- C49 titanium disilicide, (001) surface, film thickness 8.9 Å: LDA (remark: doubtful: it includes the strain energy of another functional's geometry) surface energy 1.97 J/m2
- ordered Sc0.6Al0.4N in I4/mmm, (110) surface, film thickness 6.5 Å: PET-MAD-S 1.6+D3(BJ) (machine-learned potential) surface energy 1.58 J/m2
- α-moly disilicide in I4/mmm, (001) surface, film thickness 15.6 Å: PET-OMat-S (machine-learned potential) surface energy 2.12 J/m2
- orthorhombic InS in Pnnm, (001) surface, 3.9 Å film: r²SCAN+D4 (remark: doubtful: it includes the strain energy of another functional's geometry) surface energy 0.27 J/m2
- SnAg2BaS4 in I222, (010) surface, film thickness 7.1 Å: LDA (remark: doubtful: it includes the strain energy of another functional's geometry) surface energy 0.37 J/m2
- fcc elemental silver, (001) surface, film thickness 10.1 Å: LDA (VWN) (remark: doubtful: it includes the strain energy of another functional's geometry) surface energy 1.28 J/m2; vs expt.: Ag (Fm-3m): mean surface energy 1.12 J/m² (at the melting point)
- hexagonal titanium diboride, (11-20) surface, film thickness 6.0 Å: r²SCAN surface energy 4.13 J/m2
- Ga2AlAs3 in Imm2, (010) surface, 12.2 Å film: PW91 (remark: doubtful: it includes the strain energy of another functional's geometry) surface energy 0.59 J/m2
- AgCuAl in Imm2, (100) surface, 6.0 Å film: r²SCAN+rVV10 (remark: doubtful: it includes the strain energy of another functional's geometry) surface energy 1.63 J/m2
- ordered Sc0.6In0.4N in C2/m, (100) surface, film thickness 9.2 Å: PET-OMAD-S (machine-learned potential) surface energy 2.48 J/m2
- GaAl2PAs2 in P3m1, (11-20) surface, 5.9 Å film: r²SCAN (remark: doubtful: it includes the strain energy of another functional's geometry) surface energy 0.91 J/m2
- ordered Ge0.5Si0.5O2 in P2/c, (001) surface, film thickness 7.0 Å: r²SCAN surface energy 1.79 J/m2
- FeMgF4 in Cmmm, (100) surface, film thickness 10.0 Å: PBE+U (remark: doubtful: it includes the strain energy of another functional's geometry) surface energy 1.19 J/m2
- CuLiCl2 in P3m1, (11-20) surface, film thickness 3.9 Å: PBEsol+D3(BJ) (remark: doubtful: it includes the strain energy of another functional's geometry) surface energy 0.44 J/m2
- GaSb (gallium(III) antimonide) in I-4m2, (100) surface, film thickness 8.3 Å: r²SCAN (remark: doubtful: it includes the strain energy of another functional's geometry) surface energy 0.42 J/m2
- 2H-zinc(II) sulfide, (10-10) surface, film thickness 13.3 Å: GGA-PBEsol (remark: doubtful: it includes the strain energy of another functional's geometry) surface energy 0.47 J/m2